Computed values

At the HSE06 hybrid DFT level, the (101) surface of Rb2OsCl4Br2 (space group I4/mmm, #139) (11.6 Å thick) shows a largest spin moment on one atom of 1.640 μB. At the GGA-PBEsol level, Li6CoO4 (space group P42/nmc) shows a largest spin moment on one atom of 2.326 μB. According to GGA-PBEsol, GdBiO4 (space group C2/c) has a largest spin moment on one atom of 6.858 μB. At the r2SCAN meta-GGA level, the (11-20) surface of KRuTeO6 (space group P312, #149) (7.8 Å thick) (remark: not the ground state) shows a largest spin moment on one atom of 1.700 μB. At the LDA+SOC level, Ni3Se4O10Cl2 (space group C2/m, #12) (remark: not the ground state) shows a largest spin moment on one atom of 1.505 μB and a largest orbital moment on one atom, in size of 0.194 μB. According to r2SCAN meta-GGA, SrVSi2O7 (space group Cmcm, #63) has a largest spin moment on one atom of 0.782 μB. According to HSE06 hybrid DFT, the (100) surface of Gd2Te3 (gadolinium(III) telluride) (space group Pnma, #62) (11.9 Å thick) has a largest spin moment on one atom of 6.899 μB. According to HSE06 hybrid DFT, the (11-20) surface of hexagonal Gd2O3 (space group P-3m1) (3.7 Å film) has a largest spin moment on one atom of 6.881 μB. According to sX-LDA, a neutral Br vacancy in a sheet of BiSeBr (36-atom cell) (remark: doubtful: differences from other cells or methods may come from unequal k-meshes, smearings or other settings) has a largest spin moment on one atom of 0.079 μB. According to BEEF-vdW, the (11-20) surface of SrMnTeO6 (space group P312, #149) (10.2 Å thick) has a largest spin moment on one atom of 2.697 μB. At the optB86b-vdW+U+SOC level, a 2D slab of UO2Br shows a largest spin moment on one atom of 0.838 μB and a largest orbital moment on one atom, in size of 1.732 μB. According to MGGAC, Ba3Er2O5Cl2 (space group I4/mmm, #139) has a largest spin moment on one atom of 2.963 μB. According to r2SCAN meta-GGA, MoGe2O6 (space group C2/c, #15) has a largest spin moment on one atom of 1.207 μB. According to HSE06 hybrid DFT, Cd4FeOTe2Se2 (space group C2, #5) has a largest spin moment on one atom of 3.516 μB. At the TASK level, a (010) film of MgOsO4 (about 13 Å thick ({110} on the underlying tetragonal axes), with Se for the outermost O) (remark: doubtful: the result may have an error that comes from the set-up or the analysis) shows a largest spin moment on one atom of 1.416 μB. At the r2SCAN meta-GGA level, P substituting for Mg (site 1 of 2) in β-MgMoO4 (space group C2/m) (25% P) (remark: doubtful: two programs disagree under PBEsol) shows a largest spin moment on one atom of 0.428 μB.